e + InH₃(pyridine) → InH₂(pyridine) + H⁻ (dissociative attachment, gas phase), py: pyridine
functional: B2GP-PLYP-D3(BJ)//ωB97X-D3(BJ)
remark: not checked against measurements
thermochemical reaction threshold ΔE(0 K): 2.57 eV

the gas-phase ion-pair formation e⁻ + AlBr3 → AlBr2⁺ + Br⁻ + e⁻
functional: PBE0-D3(BJ)//ωB97X-D3(BJ)
remark: not checked against measurements
thermochemical reaction threshold ΔE(0 K): 8.48 eV

the gas-phase dissociative electron attachment e⁻ + Si(NMe2)3(NEtMe) → Si(NMe2)3 + NEtMe⁻
functional: PBE0-D3(BJ)//ωB97X-D3(BJ)
remark: not checked against measurements
thermochemical reaction threshold ΔE(0 K): 3.49 eV

gas-phase dissociative ionization e⁻ + MeCHO → CH2CHO⁺ (rearranged) + H + 2 e⁻, parent molecule: acetaldehyde
functional: r2SCAN-D4//ωB97X-D3(BJ)
thermochemical reaction threshold ΔE(0 K): 13.09 eV

Zn⁺ + Cl⁻ ion-pair channel in gas-phase electron–ZnCl collisions
functional: B2GP-PLYP-D3(BJ)//ωB97X-D3(BJ)
remark: not checked against measurements
thermochemical reaction threshold ΔE(0 K): 7.88 eV

dissociative electron attachment to gas-phase MgBr(OH) yielding Mg(OH)⁻ + Br
functional: B2GP-PLYP-D3(BJ)//ωB97X-D3(BJ)
remark: not checked against measurements
thermochemical reaction threshold ΔE(0 K): 3.08 eV

gas-phase dissociative ionization e⁻ + SnH3Ph → SnH2Ph + H⁺ + 2 e⁻
functional: ωB97M-V//ωB97X-D3(BJ)
remark: not checked against measurements
thermochemical reaction threshold ΔE(0 K): 16.63 eV

dissociation of an isolated MoO₂Br₂ molecule into MoOBr₂ and O⁻ upon capture of a free electron
functional: CCSD(T)//ωB97X-D3(BJ)
remark: not checked against measurements; some of this molecule's thresholds have a large triples correction
thermochemical reaction threshold ΔE(0 K): 4.75 eV

gas-phase ion-pair formation e⁻ + HfCpF3 → HfCpF2⁺ + F⁻ + e⁻
functional: r2SCAN-D4//ωB97X-D3(BJ)
remark: not checked against measurements
thermochemical reaction threshold ΔE(0 K): 10.26 eV

gas-phase dissociative electron attachment e⁻ + SnMe3(NC4H8) → SnMe3⁻ + NC4H8, ligand: pyrrolidino
functional: B2GP-PLYP-D3(BJ)//ωB97X-D3(BJ)
remark: not checked against measurements
thermochemical reaction threshold ΔE(0 K): 1.19 eV

O-atom loss on electron ionization of gaseous NiO₂ (products: NiO⁺ + O + 2 e⁻)
functional: PBE0-D3(BJ)//ωB97X-D3(BJ)
remark: not checked against measurements; a ground state's spin is unsure
thermochemical reaction threshold ΔE(0 K): 12.16 eV

the gas-phase dissociative ionization e⁻ + Zr(SH)2 → Zr(SH)⁺ + SH + 2 e⁻
functional: CCSD(T)//ωB97X-D3(BJ)
remark: not checked against measurements; a ground state's spin is unsure
thermochemical reaction threshold ΔE(0 K): 10.51 eV

dissociative electron attachment to gas-phase VO₂Cl yielding VOCl⁻ + O
functional: PBE0-D3(BJ)//ωB97X-D3(BJ)
remark: not checked against measurements
thermochemical reaction threshold ΔE(0 K): 3.22 eV

gas-phase dissociative ionization e⁻ + GaCl2(dmae) → GaCl2⁺ + dmae + 2 e⁻, dmae: 2-dimethylaminoethoxo
functional: r2SCAN-D4//ωB97X-D3(BJ)
remark: not checked against measurements
thermochemical reaction threshold ΔE(0 K): 12.64 eV

gas-phase dissociative ionization e⁻ + IrCp(CO)(SMe2) → IrCp(SMe2) + CO⁺ + 2 e⁻
functional: ωB97M-V//ωB97X-D3(BJ)
remark: not checked against measurements; a ground state's spin is unsure
thermochemical reaction threshold ΔE(0 K): 17.07 eV

gas-phase ion-pair formation e⁻ + Si(OMe)3(OiPr) → Si(OMe)2(OiPr)⁺ + OCH3⁻ + e⁻
functional: PBE0-D3(BJ)//ωB97X-D3(BJ)
remark: not checked against measurements
thermochemical reaction threshold ΔE(0 K): 9.64 eV